First-principles data

crystal  case  theory  remark  stable net charge for a Fermi energy anywhere between the band edges of the WSe$_2$ monolayer [e]
V_N center near the BN (hexagonal)/WSe$_2$ (monolayer) interface  1.9 Å into the h-BN from interface 1, at a site bonded to 3 B  HISS  one site in one model; shallow levels aren't counted; includes a wider rearrangement of the stack  1